- ABC-type thermal ALD of Rh on Rh(100) (A = Rh(C2H4)2Cp, B = O3, C = H2), doses: 10 Pa for 2 s then 100 Pa for 10 s then 100 Pa for 10 s, with 5 s purges: a mean-field microkinetic model on RPBE//rev-vdW-DF2 (worse than guessing on published processes) (remark: this model missed its lab check; the precursor already loosens a ligand as it lands; the model has no sink for the precursor's carbon, so any that stays limits growth; saturation is unsure, as dense layers rebuild the surface; no growth of Rh; that may be false, as this functional puts deposition too far uphill) net Rh gain per ALD cycle at a substrate temperature of 100 °C 0.00 atoms/nm²